clean α-Al2O3(0001) surface, surface O atom (bonded to 2 Al, and to Si of the adsorbate; 0.3 Å above the adsorbate-free surface's top heavy atom) beside intact adsorbed SiH2(NHtBu)2, θ = 0.73 nm⁻²
functional: r2SCAN+rVV10
remark: partly dissociated, with a bond stretched by over 18%; a bond of the surface opens
shortest bond length O-Al: 1.85 Å
longest bond length O-Al: 1.96 Å
bond length O-Si (to the adsorbate): 1.73 Å